Relaxed structures from a DFT study of Sn on Ta's site in Ta2O5 (C2/c)

They can include metastable forms and reference structures, such as a clean host or a free molecule. Learned potentials proposed many of the starting structures, and made any amorphous part.

A periodic cell (O50SnTa19, charge +1, net moment 2 μB), relaxed in DD-RSH-CAM:
70
Lattice="6.4114 -7.3006 0.0282 -7.7548 -2.4335 5.341 -5.068 -7.3006 -5.3974" pbc="T T T"
Ta -0.737 -13.522 -4.301
Ta -3.591 -10.941 -3.988
O -5.451 -6.786 -4.047
Sn -3.566 -6.153 -3.803
O -1.782 -14.903 -3.359
O -1.769 -10.064 -3.354
O 2.074 -11.881 -2.788
O -4.239 -9.491 -2.777
O -7.208 -9.984 -2.607
O -0.819 -7.541 -2.573
O -0.813 -12.476 -2.54
O -3.183 -11.843 -2.063
O 3.14 -9.413 -2.011
O -3.293 -6.973 -1.95
Ta -7.859 -8.538 -1.491
Ta -1.473 -10.828 -1.388
O -6.094 -7.842 -1.362
Ta -1.434 -6.078 -1.402
Ta -4.236 -13.304 -1.325
O -6.048 -12.763 -1.318
O 0.325 -10.301 -1.341
Ta 2.089 -6.053 -1.25
O 0.331 -5.388 -1.339
Ta 2.125 -10.959 -1.241
Ta -4.337 -8.519 -1.235
O -2.559 -14.316 -0.665
O -8.853 -11.831 -0.705
O 3.974 -6.978 -0.673
O -2.455 -4.53 -0.673
O -2.449 -9.367 -0.648
O -4.965 -14.956 -0.268
O -4.93 -10.007 -0.12
O 1.488 -7.543 -0.112
O -4.931 -5.117 -0.114
O 1.469 -2.682 -0.123
O -7.863 -14.339 0.108
O -1.504 -11.919 0.076
O -7.869 -9.466 0.073
O -1.466 -7.027 0.143
O -1.468 -2.179 0.095
O -3.973 -12.524 0.647
O -10.341 -10.098 0.594
O -3.957 -7.636 0.686
O 2.46 -5.187 0.662
O -3.949 -2.747 0.666
Ta -8.542 -10.938 1.213
Ta -8.541 -6.116 1.191
Ta -2.115 -3.667 1.239
O -6.755 -11.602 1.318
O -0.344 -9.161 1.336
Ta -2.14 -8.503 1.294
O -6.751 -6.741 1.293
Ta -4.98 -10.977 1.436
Ta 1.433 -8.521 1.433
Ta -4.971 -6.08 1.432
O -0.321 -4.284 1.367
O -3.125 -10.068 2.008
O -9.524 -7.621 2.002
O -3.101 -5.196 2.019
O -5.613 -9.483 2.562
O 0.813 -7.007 2.556
O -5.596 -4.618 2.572
O -8.526 -5.142 2.746
O -2.133 -7.554 2.834
O -4.632 -2.084 3.322
O -4.612 -6.968 3.356
Ta -2.763 -11.009 3.882
O -1.008 -10.287 4.006
Ta -2.797 -6.061 3.952
Ta -5.64 -3.61 4.104
